First-principles data

DFT-PBEsol predicts that orthorhombic PdNiGe$_2$ (Pmc2$_1$, orthorhombic) has a cell length a of 3.453 Å, a b of 6.009 Å, a c lattice constant of 5.567 Å, a mass density of 8.924 g/cm3, a nearest-neighbor distance averaged over all atoms of 2.392 Å and a shortest Ge–neighbor distance in the first coordination shell of 2.364 Å.
PBE+D3(BJ) predicts that rhombohedral BiVC$_2$ (R3m, rhombohedral) (remark: doubtful: the cell is unstable against strain in DFT) has a c$_{11}$ of 206.1 GPa, a c$_{12}$ of 92.83 GPa, a c$_{13}$ of 24.57 GPa, a c$_{33}$ of 57.06 GPa and a c$_{44}$ of -18.38 GPa.